Simulation summary

Cu2 K1 Nb1 Se4 (Ama2), Cu_Nb; DD-RSH-CAM; transition level above valence band (-2/-3) 2.01 eV; transition level below conduction band (-2/-3) 0.72 eV
Rh1 S1 Sn1 (P2₁/c), Cl_S; HSE06 (remark: further charges may be stable); transition level above valence band (+1/0) 0.03 eV; transition level below conduction band (+1/0) 0.52 eV